Formula	Symmetry	Case	Method	Remark	Result
strontium iron nitride Sr<sub>3</sub>FeN<sub>3</sub>	P6<sub>3</sub>/m, #176	Sr-site Ba, 1/12 substitution	hybrid DFT (HSE06)	doubtful: it includes the strain energy of another functional's geometry	substitution energy 0.29 eV
TiNbCo4Al2	P-4m2	Zr substituting for Ti, 1 in 4	DFT (r2SCAN)	-	lattice constant a 3.557 Å; lattice constant c 8.087 Å; mean distance from the doped site to its 12 nearest neighbours 2.684 Å; change in volume per atom 1.577 %
alpha-Sr<sub>2</sub>CrO<sub>4</sub>	I4/mmm, #139	(001) facet, thickness t = 12.6 Å	DFT-PBEsol	-	surface energy 0.65 J/m2
barium gold tin antimonide Ba<sub>2</sub>Au<sub>4</sub>Sn<sub>3</sub>Sb	C222, #21	Ba-site Cs, 1/6 substitution	DFT-PBEsol	-	substitution energy 1.98 eV
Sc3Al3N2O6	C2/m	Sn substituting for Sc (4-fold site), 1 in 6	DFT (r2SCAN)	doubtful: the moment doesn't fit the electron count, so bands are partly filled on this k-mesh	net spin moment of the cell 0.875 μB; largest spin moment on one atom 0.142 μB
indium gallium antimonide InGa<sub>4</sub>Sb<sub>5</sub>	Imm2, #44	-	PET-OMAD-S (machine-learned potential)	-	energy of formation -0.11 eV/atom
lead manganese bromide PbMn<sub>2</sub>Br<sub>6</sub>	-	Br-site Te (next to 3 Mn) in a sheet, 1/18 substitution	r2SCAN+rVV10	-	work function 5.82 eV
hafnium vanadium arsenide Hf<sub>6</sub>VAs<sub>2</sub>	P-62m, #189	(10-10) facet, thickness t = 12.7 Å	HISS	doubtful: it includes the strain energy of another functional's geometry	surface energy 1.45 J/m2
scandium gallium nitride Sc<sub>3</sub>GaN<sub>4</sub>	C2/m, #12	(010) facet, thickness t = 7.8 Å	r2SCAN+rVV10+SOC	-	electron affinity 2.77 eV
intermetallic Ba<sub>5</sub>AgZn<sub>4</sub>	P4/mmm, #123	-	optB88-vdW	-	calculated band gap 0.00 eV
CsSiP<sub>2</sub>O<sub>7</sub>F	P2<sub>1</sub>, #4	P-site Ge (site 2 of 2), 1/8 substitution	DFT (r2SCAN)	-	substitution energy 5.07 eV
cobalt iron nickel oxide CoFeNiO<sub>4</sub>	Imma, #74	neutral Ni-site vacancy, supercell size: 28 atoms	DFT-PBEsol	doubtful: the moment doesn't fit the electron count, so bands are partly filled on this k-mesh	density of states within about 0.4 eV of the Fermi level 0.573 states/eV per atom; spin polarisation near the Fermi level 5.72 %; net spin moment of the cell 12.46 μB; largest spin moment on one atom 3.238 μB
MgRuO4	P2/c	-	MACE-MPA-0 (machine-learned potential)	without LO-TO splitting	top optical phonon 733 cm-1
intermetallic Ir<sub>2</sub>Co<sub>2</sub>NiAl<sub>5</sub>	-	thin film exposing the (110) face, ~8 Å thick ({101} of the parent tetragonal lattice), outermost Al replaced by Pt	DFT-PBEsol	-	density of states within about 0.2 eV of the Fermi level 0.653 states/eV per atom; spin polarisation near the Fermi level -20.04 %; largest spin moment on one atom 1.230 μB
magnesium mercury telluride MgHgTe<sub>2</sub>	I-42d, #122	-	DFT (r2SCAN)	-	volume 34.6 Å³/atom
intermetallic Mn<sub>2</sub>Au<sub>4</sub>Pd<sub>3</sub>	C2/m, #12	-	PET-OMat-S (machine-learned potential)	not the ground state	volume 16.3 Å³/atom